First-principles data

wurtzite AlN (P6_3mc), S-on-N substitution complexed with an Al monovacancy, charge +1, spin 3/2, about Cs symmetry, nucleus: Al with 4 N at 1.88 to 1.89 Å, 1.88 Å from the atom with the most spin, mean of 2 alike, the higher in isotropic coupling's size of 2 such by r2SCAN on HSE06 geometries (remark: the ground state is unsure) -> quadrupole coupling eQVzz/h of ²⁷Al -2.65 MHz, net spin on the atom (in its Voronoi cell) -0.003 electrons